DFT results

Calculations on a Hf atom (bonded to 6 O at 2.05 to 2.14 Å; 2.3 Å from the defect's centre; 1.2 Å into the amorphous HfO2 from the interface) at an O vacancy (charge +2; 0.7 Å into the amorphous In3GaZn2O8 from the interface) in a stack of a-HfO2 on a-In3GaZn2O8 with PBEsol ΔSCF on HSE06 geometries (remark: atoms' shifts narrowly missed their lab check; one small model of the interface; the frozen core made Hf's shifts 21% too large in test molecules) yield a ΔE_B(Hf 4f) relative to the same atom in the defect-free system of 0.42 eV, a contribution of initial-state effects to the hafnium 4f XPS shift compared with the same atom without the defect of 0.42 eV and a final-state term of ΔE_B(Hf 4f) relative to the same atom in the defect-free model of 0.00 eV.
With TASK, we obtain for C_O with added H near the a-Al2O3/a-In3GaZn2O8 interface (at a depth of 2.3 Å in amorphous In3GaZn2O8 from interface 1) (remark: one site in one model; a metastable level in HSE06; the glass itself may hold the carrier; the same calculation in HSE06 missed its lab check) a (0/-1) charge transition level above the VBM of amorphous In3GaZn2O8 of 1.43 eV.
Calculations on a surface O atom (bonded to Ga, and to Al of the adsorbate; accepting an H bond from O; 1.2 Å below the adsorbate-free surface's top heavy atom) beside the adsorbed product of the step O-H* + O-AlEt2* → (O)2AlEt* + C2H6 (earlier: AlEt3 monomer binds at O-H and loses Et as C2H6) on amorphous InGaZnO4 bearing 6.9 OH groups per square nanometer (0.86 nm⁻² coverage) with HSE06 ΔSCF on r2SCAN+rVV10 geometries (remark: its lab check passed, but had no case like this; one small patch, and a learned potential made the glass; the surface is metastable, as it has a lower form; the product may have lower forms) yield a BE(O 1s) relative to E_vac of the surface prior to adsorption (single-line experimental calibration) of 534.35 eV and an O 1s binding energy shift relative to the substrate peak of -0.19 eV.
Calculations on a C atom (in C6H17N3Zr; bonded to 2 H, N and Zr) of the adsorbed product of the step O-Zr(NMe2)3* + O → O-Zr(NMe2)2(NMeCH2)* + OH (earlier: Zr(NMe2)4 binds at O-H and loses NMe2 as HNMe2) on α-cristobalite SiO2(101) slab with single (Q3) silanols at a coverage of 4.9 nm⁻² (0.61 nm⁻² coverage) with r2SCAN on r2SCAN+rVV10 geometries (remark: the product may have lower forms; less sure, as electrons probably drifted into a level that the hole pulls down) yield a q_Bader(C) with the core hole (hole charge included) of -0.77 e, a local spin moment of C in the presence of the core hole of 0.13 Bohr magnetons and a core-hole-induced increase in the adsorbate's Bader electron count (overestimates CT) of 0.11.
Calculations on one N atom replacing one O atom in amorphous Ga-Zn oxide (Ga:Zn atomic ratio 1:1) (O site, originally CN = 4 with r(Ga–O) = 1.85, 1.89 Å and r(Zn–O) = 2.12, 2.25 Å) with HISS (remark: a learned potential made the glass; not checked against measurements, and a related check on crystals missed; a single hole may be bound too weakly; one site in one model) yield a U_eff of 0.63 eV.
With rev-vdW-DF2, we obtain for NH2_ads + O_ads → NH_ads + OH_ads on mixed Si/Ti-terminated C54-TiSi2(131) (a < b < c) (remark: a much lower path may exist) a r(N···H) of the scissile bond in the transition structure of 1.34 Å, a forming H-O bond distance at the TS of 1.20 Å, an abs(ν_imag) at the TS, rigid slab of 1187 cm^-1, a net QTAIM charge on the adsorbate in the transition state of -1.76 e and a ΔE_ZPE‡ for the forward reaction of -0.17 eV.
With r2SCAN+rVV10 on rev-vdW-DF2 geometries, we obtain for an ordered monolayer of the thiol C18H38S (R-SH → RS* + ½ H2, R = octadecyl) on clean Nb(110) single-crystal surface (grafting density 5.21 molecules/nm², 2 per simulation cell) (remark: not checked against measurements) a per-molecule reaction energy ΔE_r (from the uncoated surface and gaseous reactant, ΔE_r < 0 favorable) of -4.25 eV and a bare-substrate work function of 4.67 eV.
With DD-r2SCAN, we obtain for Mg on Al's site next to Zn on Al's site in wurtzite AlN [P63mc] (in its lowest form at each charge) (remark: not checked against measurements) a relaxation volume at charge -1, Fermi level at the top of the valence band of 8.7 Å3, a relaxation volume ΔV_rel of the -1 charge state, Fermi energy at the conduction band edge of 1.7 Å3, a rate of change of the formation energy with equibiaxial tensile strain in (001), charge -1, Fermi level at the top of the valence band of -352 meV/%, a rate of change of the formation energy with uniaxial-stress tensile strain along [100], q = -1, Fermi energy at the valence band edge, lowest value over orientations of -129 meV/% and a max ∂E_form/∂ε for [100] uniaxial stress, tension positive, maximum taken over orientations, charge state q = -1, ε_F = VBM of -124 meV/%.
Calculations on SiCl4 adsorbed on a silicon-terminated NiSi2(111) slab precovered with 8.7 chlorine atoms per nm² (supercell area of 1.15 nm²) with r2SCAN+rVV10//rev-vdW-DF2 (remark: the same calculation in rev-vdW-DF2 missed its lab check on clean surfaces; the surface itself rearranges) yield an energy of adsorption (negative = exothermic) of -0.37 eV and a coverage-induced change in adsorption energy from the clean surface (positive if weaker) of 0.05 eV.
Calculations on Si2H6* decomposition to 2 SiH3* on the (110) surface of molybdenum already carrying 2.3 cyclopentadienyl (Cp) groups per square nanometer (supercell area of 1.75 nm²) with rev-vdW-DF2 (remark: not checked against measurements; an adsorbed state may be short-lived; it may split as it lands) yield a reaction energy relative to isolated adsorbed species, without coadsorbate interactions of -4.20 eV.
With HSE06, we obtain for a Mg–Si defect pair (Mg_Si–Si_N) in beta-N4Si3 (charge -2, spin 1/2, on the N site with 3 Si at a mean 1.74 Å, about Cs symmetry, nucleus: Si with 2 Si at 2.21 Å and 1 Mg at 2.46 Å, part of the defect and with the most spin) (remark: the isotropic part lacks core polarization) an isotropic HFCC of ²⁹Si of -51.3 MHz and an anisotropic HF interaction constant b for ²⁹Si (defined by A∥ = a + 2b) of -72.1 MHz.
With optB88-vdW//rev-vdW-DF2, we obtain for the loss of one F atom from adsorbed SiFCH3 to the Si/Ti-terminated Ti5Si3(0001) surface, leaving SiCH3* and F* (remark: the same calculation in rev-vdW-DF2 missed its lab check; the program warned about an electronic state; the barrier may be too low, as DFT didn't follow the whole path) an activation energy from the adsorbed reactant of 0.13 eV.
Calculations on a near-interface N dangling bond with two Si back bonds for Si3N4 on polar-oriented GaN (N-face (000-1) GaN/a-Si3N4 interface 2, 4.6 Å into the Si3N4) with HSE06 (remark: one site in one model; shallow levels aren't counted; the defect moves or rebonds away from this site) yield an energetically favoured charge state with E_F at the top of the GaN valence band of 1 e and a stable charge state for the Fermi level at the GaN conduction band minimum of -1 e.
With HSE06, we obtain for a N–vacancy defect pair (N_P–v_Ga) in zinc blende GaP (charge -1, spin 1, about C3v symmetry, nucleus: P with 4 Ga at 2.36 to 2.39 Å, 3.93 Å from the atom with the most spin, mean of 6 alike) (remark: the isotropic part lacks core polarization) a weakest principal phosphorus-31 hyperfine coupling of 6.93 MHz, an intermediate-magnitude principal value of the ³¹P hyperfine tensor of 7.27 MHz and a largest-magnitude eigenvalue of A(³¹P) of 30.4 MHz.
With LDA, we obtain for the antipolar Pbca phase of ZrO2 with uncompensated oxygen vacancies at 1.56% of the oxygen sites (in-plane lattice fixed to that of the (001)-oriented polar phase under +2% biaxial strain, own lowest-energy orientation, Zr32O63 supercell) (remark: not checked against measurements) a smallest pseudocubic lattice constant of 4.898 Å, a middle pseudocubic lattice parameter of 5.117 Å and a longest pseudocubic axis of 5.317 Å.
With PBEsol, we obtain for a single Ru adatom on one layer of pseudomorphic Cu on Pt(111) (remark: the same calculation in r2SCAN+rVV10 missed its lab check on metal adatoms; the adatom is metastable, as it's lower once it enters or rearranges the surface; it's partly embedded in the top layer; functionals disagree on its spin; the added element's arrangement is assumed) an energy change on adsorbing an isolated atom on the surface (negative if bound) of -4.658 eV.